DFT results

triclinic C10H10I2CdN6O2 (P-1) by r2SCAN+D3(BJ) -> harmonic mean of the directional hole effective masses 0.873 m_e
tetragonal AlMo (I41/amd) by EAM (force field) -> cell volume per atom 17.1 A^3/atom
orthorhombic SrTaNO2 (Pmc21), +2% axial strain in the [010] direction by TASK -> E_onset (α = 10 μm⁻¹) 3.710 eV, reflectance (589 nm) 17.41 %, refractive index n (λ = 589 nm) 2.432, extinction coefficient at 589 nm 0.002, refractive index n (λ = 193 nm) 2.209, extinction coefficient at 193 nm 0.987
trigonal Nb3Co2NiSi3 (P3m1) by GGA-PBEsol -> ΔE_f -0.34 eV/atom